Mo₂InC (R3m, rhombohedral) was studied in PBEsol, where its compression modulus equals 189 GPa.
ordered In₀.₆Al₀.₄P₀.₈Sb₀.₂ (R3m, rhombohedral) was studied in PBEsol, where its compression modulus equals 67 GPa.
Hf₂ZrVZn₂Ga₂ (C222, orthorhombic) was studied in PET-OMat-S (machine-learned potential), where its compression modulus equals 108 GPa.
LiCu₂VSe₄ (P4̄2m, tetragonal) was studied in PET-OMAD-S (machine-learned potential), where its compression modulus equals 23 GPa.
VAu₃ (P4/mmm, tetragonal) was studied in HSE06 (remark: not the ground state; doubtful), where its compression modulus equals 163 GPa.
Within SevenNet-0 (machine-learned potential), MgGeN₂ (magnesium germanium nitride) (I4̄2d, tetragonal) is found to have a compression modulus of 148 GPa.
Within PBEsol, hcp calcium is found to have a compression modulus of 18 GPa. Experiment gives Ca (fcc, Fm-3m) a bulk modulus of 17 GPa.
NaCaSeCl (R3m) was studied in PET-OMat-S (machine-learned potential), where its compression modulus equals 25 GPa.